Task: estimate the CCSD(T)//ωB97X-D3(BJ) result for the vapor-phase ligand metathesis of TiF4 with Si2H6 giving TiHF3 and SiH3SiH2F (remark: not checked against measurements; its basis overbinds saddles with such heavy atoms, so the barrier is probably too low).
Answer: ΔH‡(298 K) relative to separated reactants on the singlet surface 106.3 kJ mol⁻¹

Q: What does r2SCAN-D4//PBE0-D3(BJ) give for the gas-phase reaction Al(CH3)I2 → AlI + CH3I (remark: the same calculation in ωB97M-V missed its lab check on main-group barriers; the program warned about an electronic state)?
A: The activation enthalpy ΔH‡ at 298 K, one step is 367.5 kJ mol⁻¹.